Q: What does r2SCAN-L give for Ga$_{6}$HgAg$_{3}$Ba$_{2}$ (space group P$\bar{6}$m2) (remark: doubtful: it includes the strain energy of another functional's geometry)?
A: The BaAg$_{2}$Ga$_{3}$–BaHg$_{2}$Ga$_{3}$ mixing energy (P6/mmm endmembers as reference) is -1.426 meV atom⁻¹.